DFT results

Calculations on lead replacing antimony (Pb_Sb) in Yb4Rh7Sb6 (Im-3m) (1 out of 24) with r2SCAN+rVV10 (remark: doubtful: it includes the strain energy of another functional's geometry) yield a substitution energy of 0.98 eV.
Calculations on lead replacing gallium (Pb_Ga) in Cr2GaC MAX phase (P6_3/mmc) (1 out of 8) with MACE-MPA-0 (machine-learned potential) yield a substitution energy of 1.91 eV.
With r2SCAN+D3(BJ)-ATM, we obtain for indium replacing mercury (In_Hg) in Cd2HgZnS4 (Pm) (1 out of 4) (remark: doubtful: it includes the strain energy of another functional's geometry) a substitution energy of -0.23 eV.
With rev-vdW-DF2, we obtain for scandium replacing titanium (Sc_Ti) in Mg2TiPd9 (P4/mmm) (1 out of 4) (remark: doubtful: it includes the strain energy of another functional's geometry) a substitution energy of -0.61 eV.
With r2SCAN, we obtain for molybdenum replacing chromium (Mo_Cr) in Cr2Hf2C3 (P-1) (1 out of 10) (remark: doubtful: it includes the strain energy of another functional's geometry) a substitution energy of -0.14 eV.
With r2SCAN+rVV10, we obtain for oxygen replacing fluorine (O_F) (site 1 of 6) in PdAgF6 (P-1) (1 out of 36) (remark: doubtful: it includes the strain energy of another functional's geometry) a substitution energy of 2.15 eV.
Calculations on gallium replacing indium (Ga_In) in In2Bi2Se5 (P-3m1) (1 out of 14) with PET-MAD-S 1.6+D3(BJ) (machine-learned potential) yield a substitution energy of 0.32 eV.
With r2SCAN, we obtain for selenium replacing oxygen (Se_O) (next to 3 V) in CaV2O5 (P2_1/m) (1 out of 20) a substitution energy of 4.95 eV.